DFT results

r²SCAN gives Hf6Zn5Al (Immm) a C$_{abs}$/V of a small sphere in water (400–700 nm) of 12 μm²/μm³ and a C$_{abs}$/V of a small sphere in water (700–1350 nm) of 3.8 μm²/μm³.

r²SCAN gives trigonal Ca$_3$Y$_2$Mg$_4$ (P$\bar{3}$m1, trigonal) a C$_{abs}$/V of a small sphere in water (400–700 nm) of 32 μm²/μm³ and a C$_{abs}$/V of a small sphere in water (700–1350 nm) of 7.5 μm²/μm³.

r²SCAN predicts that hexagonal CaLa$_5$Al$_3$ (P6$_3$/mcm, hexagonal) has a C$_{abs}$/V of a small sphere in water (400–700 nm) of 18 μm²/μm³ and a C$_{abs}$/V of a small sphere in water (700–1350 nm) of 4.4 μm²/μm³.

r²SCAN gives Pt2NiSi (Fmmm) a C$_{abs}$/V of a small sphere in water (400–700 nm) of 12 μm²/μm³ and a C$_{abs}$/V of a small sphere in water (700–1350 nm) of 3.6 μm²/μm³.

r²SCAN predicts that tetragonal MgCu$_4$P$_3$ (P4/mmm, tetragonal) has a C$_{abs}$/V of a small sphere in water (400–700 nm) of 8.9 μm²/μm³ and a C$_{abs}$/V of a small sphere in water (700–1350 nm) of 10 μm²/μm³.

r²SCAN predicts that Fe5As (Cmmm) has a C$_{abs}$/V of a small sphere in water (400–700 nm) of 16 μm²/μm³ and a C$_{abs}$/V of a small sphere in water (700–1350 nm) of 4.9 μm²/μm³.

r²SCAN gives tetragonal La$_2$Au$_3$Al$_4$Si (P$\bar{4}$m2, tetragonal) a C$_{abs}$/V of a small sphere in water (400–700 nm) of 16 μm²/μm³ and a C$_{abs}$/V of a small sphere in water (700–1350 nm) of 6.6 μm²/μm³.

r²SCAN predicts that tetragonal CuInGa (P4$_2$/mmc, tetragonal) has a C$_{abs}$/V of a small sphere in water (400–700 nm) of 8.2 μm²/μm³ and a C$_{abs}$/V of a small sphere in water (700–1350 nm) of 3.2 μm²/μm³.

r²SCAN gives tetragonal VNi$_4$Zn$_3$ (P4/mmm, tetragonal) a C$_{abs}$/V of a small sphere in water (400–700 nm) of 18 μm²/μm³ and a C$_{abs}$/V of a small sphere in water (700–1350 nm) of 4.2 μm²/μm³.

r²SCAN predicts that tetragonal Ta$_4$NiAl (P4/mcc, tetragonal) has a C$_{abs}$/V of a small sphere in water (400–700 nm) of 12 μm²/μm³ and a C$_{abs}$/V of a small sphere in water (700–1350 nm) of 3.8 μm²/μm³.

r²SCAN gives Zr8N7 (C2/m) a C$_{abs}$/V of a small sphere in water (400–700 nm) of 28 μm²/μm³ and a C$_{abs}$/V of a small sphere in water (700–1350 nm) of 3.2 μm²/μm³.

r²SCAN gives tetragonal Sc$_5$AgGa$_2$ (I4/mcm, tetragonal) a C$_{abs}$/V of a small sphere in water (400–700 nm) of 26 μm²/μm³ and a C$_{abs}$/V of a small sphere in water (700–1350 nm) of 5.5 μm²/μm³.

r²SCAN predicts that orthorhombic Ta$_5$Nb$_6$Au (Immm, orthorhombic) has a C$_{abs}$/V of a small sphere in water (400–700 nm) of 14 μm²/μm³ and a C$_{abs}$/V of a small sphere in water (700–1350 nm) of 3.5 μm²/μm³.

r2SCAN+rVV10 predicts that cubic Fr$_2$TlAgI$_6$ (Fm$\bar{3}$m, cubic) has a C$_{abs}$/V of a small sphere in water (400–700 nm) of 11 μm²/μm³ and a C$_{abs}$/V of a small sphere in water (700–1350 nm) of 15 μm²/μm³.

r²SCAN predicts that tetragonal Sr$_2$IrZn$_3$Sn$_4$ (P$\bar{4}$m2, tetragonal) has a C$_{abs}$/V of a small sphere in water (400–700 nm) of 18 μm²/μm³ and a C$_{abs}$/V of a small sphere in water (700–1350 nm) of 6.5 μm²/μm³.

r²SCAN gives tetragonal Ba$_2$Au$_4$Sn$_3$Sb (P$\bar{4}$m2, tetragonal) a C$_{abs}$/V of a small sphere in water (400–700 nm) of 20 μm²/μm³ and a C$_{abs}$/V of a small sphere in water (700–1350 nm) of 6.9 μm²/μm³.